Calculated properties

| compound | space group | method | remark | computed absorption onset energy minus bandgap [eV] | direct-transition absorption onset at α = 10 × 10⁴ cm⁻¹ [eV] | α_direct at λ = 589 nm [per μm] | ideal solar cell efficiency for a 0.5 μm thick absorber with direct absorption only [%] |
|---|---|---|---|---|---|---|---|
| monoclinic potassium erbium bismuth selenide K2ErBiSe4 | P2/m | r2SCAN+rVV10 shifted to the HSE06 gap | 4f levels left out | 0.27 | 3.22 | 0.00 | 7.8 |
| monoclinic Sr2La2CuMnO8 | C2/m | r2SCAN+U shifted to the HSE06 gap | - | 0.05 | 1.93 | 13 | 29.4 |
| orthorhombic Ba2InSbTe5 | Cmc2_1 | r2SCAN+rVV10 shifted to the HSE06 gap | - | 0.47 | 2.16 | 7.9 | 19.7 |
| monoclinic potassium beryllium vanadium telluride KBeVTe3 | P2_1/m | r2SCAN+rVV10 shifted to the HSE06 gap | - | 0.47 | 1.09 | 19 | 0.7 |